Computed values

PBEsol run on MgBe2Zn2Te5 (R3m, rhombohedral) finished: calculated Eg (direct) = 1.818 eV
r2SCAN-L run on RbScO2 (P4/nmm, tetragonal) finished: calculated Eg (direct) = 3.761 eV